First-principles data

[PBE] Ba2Cd2BiAsF2 in P4mm, 1 + 1 superlattice: shear sound speed (polycrystalline) = 1.736 km/s, θD from the mean sound velocity = 194.8 K